1. Rb2Te5 (1 1 0) surface (space group C2/m), 6.7 Å film: GW (G0W0@r2SCAN) calculated smallest direct gap 2.572 eV
2. NaF3 (space group R-3m), (11-20) surface, 3.7 Å film: HSE12 calculated smallest direct gap 5.301 eV